Calculated properties

With RPBE, we obtain for zinc-blende InP (space group F-43m) (+0.75% uniaxial strain along [110]) a hole mass (harmonic mean over directions) of 0.122 m_e. Experimentally, unstrained InP (F-43m) has a hole mass of 0.56 m_e (300 K).
With DFT-PBE, we obtain for Al2PAs (space group R3m) a hole mass (harmonic mean over directions) of 0.285 m_e.
Calculations on GeSi2N4 (space group #6) (-1.5% biaxial strain parallel to (100)) with DFT-PBE (remark: doubtful) yield a hole mass (harmonic mean over directions) of 8.326 m_e.
Calculations on Sc3Al2BN6 (space group #156) with AM05 yield a hole mass (harmonic mean over directions) of 1.798 m_e.